First-principles data

Crystal & Space group & System & Method & Remark & Result \\
\hline
La8Rh5Ag & I-4 & Zr substituting for La (next to 1 Ag and 2 Rh), 1 in 16 & r²SCAN & - & lattice constant a 9.138 Å; lattice constant c 8.844 Å; mean distance from the doped site to its 3 nearest neighbours 2.721 Å; change in volume per atom -1.299 % \\
NbW4Mo5 & P4/mmm & - & PBEsol & - & density of states within about 0.2 eV of the Fermi level 0.584 states/eV per atom; shear modulus (Hill average) 137.0 GPa; Young's modulus (Hill average) 354.6 GPa; elastic constant C11 519.4 GPa; elastic constant C12 170.7 GPa; elastic constant C13 174.5 GPa \\
Pb$_{6}$STe$_{5}$ & P$\bar{3}$m1 & (10$\bar{1}$0) surface, 7.8 Å film & vdW-DF-cx & doubtful: it includes the strain energy of another functional's geometry & surface energy 0.54 J/m2 \\
AgLuTe$_{2}$ & P$\bar{4}$2$_{1}$m & (100) surface, 3.4 Å film & PET-OMAD-S+D3(BJ) (machine-learned potential) & - & surface energy 0.91 J/m2 \\